compound  space group  functional  result
C5H5AgClN5O4  #2  r2SCAN+rVV10  mean Bader charge (Ag) 0.60 e; mean Bader charge (C) 0.88 e; mean Bader charge (O) -1.05 e; mean Bader charge (N) -1.12 e; mean Bader charge (H) 0.30 e; mean Bader charge (Cl) 3.30 e
actinium protactinium oxide (AcPa9O20)  #2  r2SCAN  calculated band gap 0.00 eV
Na2B2Se7  #15  r2SCAN  shear modulus 10.0 GPa; Young's modulus 25.9 GPa; Poisson ratio 0.30; density 3.90 g/cm³; hydrostatic bulk modulus 20.0 GPa; universal anisotropy index 1.9
potassium lutetium selenide (KLu5Se8)  #12  r2SCAN+rVV10  formation energy -2.04 eV/atom
Al(SeO4)F  #15  r2SCAN shifted to the HSE06 gap  onset of direct absorption at 1 per μm 6.69 eV; calculated onset above band gap 0.90 eV; onset of direct absorption at 10 per μm 6.97 eV; direct absorption at 589 nm 0.00 per μm; efficiency of an ideal solar cell 0.5 μm thick by direct absorption 0.0 %
La3Ni2Cu4  C2/m  r2SCAN  volume 20.1 Å³/atom
intermetallic La2ScZn  #44  r2SCAN  field gradient Vzz (Sc) 2.86 ×10²¹ V/m²; field gradient's asymmetry (Sc) 0.26; quadrupole coupling size (Sc) 15.2 MHz; highest NQR line (Sc) 3.24 MHz; field gradient Vzz (Zn) -1.02 ×10²¹ V/m²; field gradient's asymmetry (Zn) 0.17
barium magnesium rhenium nitride (Ba2MgReN4)  #11  r2SCAN  permittivity at 633 nm (ε1) 3.9; permittivity at 633 nm (ε2) 1.3
lanthanum nickel phosphide (La2Ni3P)  #69  r2SCAN  nearest neighbours (Ni–P) 2.26 Å; nearest neighbours (La–Ni) 3.07 Å
intermetallic Sc2Ga2Al  #127  r2SCAN  colour CIELAB (L*) 76; colour CIELAB (a*) 1; colour CIELAB (b*) 1; colour CIELAB (C*) 1
Cs2Au2SeS  #38  HSE06  calculated band gap 2.66 eV
CuAl2Si2O7F2  #62  r2SCAN  bulk over shear modulus 1.62; longitudinal sound speed 8.35 km/s; transverse sound speed 4.86 km/s; mean sound speed 5.39 km/s; Debye temperature 731 K; minimum lattice thermal conductivity 2.1 W/(m K)
intermetallic Ca2ZnBi2  #14  r2SCAN+rVV10 shifted to the HSE06 gap  refractive index at 589 nm (at 33° from c) 4.45; refractive index at 589 nm (along b) 4.82; refractive index at 589 nm (at 33° from a) 4.81
bismuth protactinium oxide (BiPaO4)  #141  r2SCAN shifted to the HSE06 gap  refractive index at long wavelengths 2.41; electronic permittivity 5.79; refractive index at 589 nm 2.50; birefringence at long wavelengths 0.032; birefringence at 589 nm 0.037; Abbe number 20
Hg2GeSiAs4  #82  GW (G0W0@HSE06)  calculated band gap 0.11 eV
intermetallic Ba7PtAu3  #8  r2SCAN  mean Bader basin volume (Ba) 37.0 Å³; mean Bader basin volume (Pt) 44.3 Å³; mean Bader basin volume (Au) 49.1 Å³